{"formula": "Rb4TeSe", "sg": "P4/mmm, no. 123", "xc": "DFT (r2SCAN)", "εs": 5.7}
{"formula": "Ag-Cu-Al compound AgCu2Al4", "sg": "I4/mmm, no. 139", "xc": "MACE-MPA-0 (machine-learned potential)", "arithmetic mean of the Voigt and Reuss shear moduli [GPa]": 14.61, "modulus of elasticity (Hill average) [GPa]": 41.54, "elastic constant C11 [GPa]": 88.73, "elastic constant C12 [GPa]": 87.94, "elastic constant C13 [GPa]": 81.34, "elastic constant C33 [GPa]": 126.4}